We ran ωB97M-V//ωB97X-D3(BJ) on dissociative electron attachment to gas-phase ZnCl2(OH2) giving ZnCl(OH2)⁻ (a weakly bound complex of fragments) + Cl (remark: not checked against measurements) and found that its thermochemical reaction threshold ΔE(0 K) is 2.36 eV.
When the surface reaction H2O_ads → OH_ads + H_ads on Ru(10-15) with 13.3 × 10¹⁴ cm⁻² of preadsorbed O (1.35 nm² of surface per periodic cell) is calculated with harmonic transition-state theory on optB88-vdW//rev-vdW-DF2 (remark: the same calculation in rev-vdW-DF2 missed its lab check on clean surfaces' barriers; the layer rearranges into a higher form than its reference, and a lower one may exist; the barrier may be too high, as the path starts above the reactants' lowest state; the search may have missed a lower arrangement of the layer), the log10(k1/s⁻¹), forward step, T = 200 °C is -5.2, the log10(k1/s⁻¹), forward step, T = 300 °C is -2.0, the log10(k1/s⁻¹), forward step, T = 400 °C is 0.2 and the base-10 logarithm of the per-site reverse rate constant in s⁻¹ at 300 °C and unit coverages is 6.9.
When the gas-phase ligand exchange MoCp(CO)2(NO) + AlH3 → MoH(CO)2(NO) + AlH2Cp is calculated with CCSD(T)//ωB97X-D3(BJ) (remark: not checked against measurements), the ΔH_rxn at 298 K is 256.0 kJ mol⁻¹.
We ran harmonic transition-state theory on optB88-vdW//rev-vdW-DF2 on the reaction SiCl3N(C(CH3)(NCH3))(CH3)* → SiCl2N(C(CH3)(NCH3))(CH3)* + Cl* on Si-terminated MnP-type RhSi(011) (axes b < a < c) (remark: the same calculation in rev-vdW-DF2 missed its lab check on barriers; a lower, chelated state may have been missed; the saddle is mainly another motion than the bond's breaking) and found that its log10(k1/s⁻¹), forward step, T = 200 °C is 8.0, its log10(k1/s⁻¹), forward step, T = 300 °C is 8.7 and its log10(k1/s⁻¹), forward step, T = 400 °C is 9.3.
We ran r²SCAN+rVV10 on SiH3(NiPr2) adsorbed on a clean amorphous InGaZnO4 surface (adsorbed as the whole molecule, 0.86 per square nanometre) (remark: partly dissociated, with a bond stretched by over 18%; one small patch, and a learned potential made the glass; at best metastable, as a reacted form is lower in r2SCAN+rVV10; a bond of the surface opens) and found that its shortest N-In bond length between adsorbate and surface is 2.21 Å, its shortest Si-O bond length between adsorbate and surface is 1.67 Å, its shortest H-Zn bond length between adsorbate and surface is 1.62 Å, its maximum change in Si–H bond length upon adsorption is 0.273 Å, its maximum change in Si–N bond length upon adsorption is 0.239 Å and its maximum change in C–N bond length upon adsorption is 0.042 Å.
When rutile TiO2 with 1 Sr for Ti and 1 O vacancy in 8 formula units (lowest arrangement found, stress-free, space group Cm) is calculated with HSE06 on r²SCAN+rVV10 geometries (remark: not checked against measurements), the calculated bandgap energy is 4.3 eV.
We ran HSE06 on an interstitial Re atom in Si (minimum-energy configuration at every charge state) (remark: a charge isn't stable at this strain) and found that its (0/-1) charge transition level above the VBM at -2% biaxial strain in the (001) plane is 0.949 eV and its (0/-1) charge transition level above the VBM at +2% biaxial strain in the (001) plane is 0.924 eV.
When NbI5(g) + 13/4 SiH3N(CH3)2(g) → NbSi2(s) + 5/4 SiI4(g) + 13/4 CH3NCH2(g) + 13/2 H2(g) is calculated with r²SCAN+rVV10//rev-vdW-DF2 (remark: this method missed its lab check, putting depositions too far uphill), the ΔE_elec of reaction is 3.35 eV, the reaction free energy ΔG(T = 200 °C, pi = 1 bar for each gas) is -1.24 eV, the reaction free energy ΔG(T = 300 °C, pi = 1 bar for each gas) is -2.03 eV and the reaction free energy ΔG(T = 400 °C, pi = 1 bar for each gas) is -2.83 eV.
We ran PW6B95-D3(BJ)//ωB97X-D3(BJ) on the gas-phase reaction MoOF4 + HOSiH2OSiH2OH → MoO(OSiH2OSiH2OH)F3 + HF (path: proton relay through the neighboring OH; second reactant: a molecular model of a pair of neighbouring silanols; surface modeled: silica) (remark: not checked against measurements; the direct proton transfer may be lower) and found that its enthalpic barrier at 298 K from infinitely separated reactants along the singlet reaction path is -5.3 kJ mol⁻¹.
When monoclinic (P21/c) ZrO2 with Ba on 3.12% of the cation sites and compensating vacancies on 1.56% of the O sites (clamped to the polar phase's (001) plane at -1% biaxial strain, in its own lowest orientation, one quasi-random Zr31BaO63 cell) is calculated with PBEsol (remark: not checked against measurements), the total energy relative to the ferroelectric orthorhombic (Pca2_1) film is -29.0 meV per formula unit.
We ran B2GP-PLYP-D3(BJ)//ωB97X-D3(BJ) on the gas-phase dissociative ionization e⁻ + Mo(dmae) → Mo⁺ + dmae + 2 e⁻ (dmae: 2-dimethylaminoethoxo) (remark: not checked against measurements) and found that its thermochemical reaction threshold ΔE(0 K) is 10.51 eV.
We ran r²SCAN+rVV10//rev-vdW-DF2 on the fragmentation of surface-bound Mo(NH)(PF3) into surface-bound Mo(NH) and PF3 on the (001) face of beta-Mo2N terminated by molybdenum and nitrogen (remark: this method puts whole depositions too far uphill; the program warned about an electronic state) and found that its energy of reaction with all species adsorbed separately is 0.73 eV.
When W on Ti's site in TiTaN2 (I41/amd) (an ordered alloy) is calculated with PBEsol on r²SCAN geometries (remark: not checked against measurements), the dissolution energy of W with elemental bulk W and Ti as reference states is 4.08 eV.
When an In atom (bonded to 6 O; 2.88 Å from the defect) at an O vacancy holding two H (charge 0; as two H on metals; the missing O was bonded to 2 In and 2 Ga; nearest metals Ga at 2.1 Å, In at 2.1 Å, Ga at 2.2 Å, In at 2.5 Å and Ga at 3.3 Å) in a-InGaO (In:Ga = 3:1) is calculated with HSE06 on r²SCAN geometries (remark: such values missed their lab check, which had only other elements; a learned potential made the glass; the sign means little, as η is near 1), the indium-115 quadrupolar coupling C_Q is -159 MHz.
We ran ωB97M-V/SMD//B3LYP-D4 on the first transition state in the aqueous cleavage of the Ge-Cl bond of Ge(OH)3-Cl by HF (3 further explicit waters, etchant at 1 mol/L, associative path; at this point: Ge-F forms and H transfer) and found that its bond order (Wiberg) of the Ge–Cl linkage to the departing fragment is 0.77, its IAO atomic charge at the Ge centre is 1.61 e, its charge of the departing Cl atom in the intrinsic atomic orbital basis is -0.41 e and its WBI(Ge–F, forming) is 0.18.
We ran rev-vdW-DF2 on AlClF2/NiAl(110) with mixed Al/Ni termination and found that its change in zero-point energy upon adsorption is 0.02 eV, its net atoms-in-molecules (AIM) charge of the adsorbate is -0.41 e, its Δφ on adsorption at 0.94 nm² per adsorbate is 0.56 eV and its wavenumber of the stiffest harmonic adsorbate mode is 581 1/cm.